formula, symmetry, method, cell volume per atom [Å³ per atom]
Cr2LiTe4, C2/m, DFT-PBE, 25.1